Q: What does HISS give for interstitial H near the interface of SiO2 on the polar faces of 4H-SiC (1.1 Å into the amorphous SiO2 from interface 2, the C face, (000-1), of 4H-SiC against SiO2, bonded to 1 O at charge +1, bonded to 1 O at charge -1) (remark: one site in one model; shallow levels aren't counted; probably a metastable form; the H stays a proton, with its electrons on the stack's own atoms; its depth differs with its charge)?
A: The thermodynamically stable charge state with E_F at the 4H-SiC valence band maximum is 1 e and the equilibrium defect charge with E_F aligned to the bottom of the conduction band of 4H-SiC is -1 e.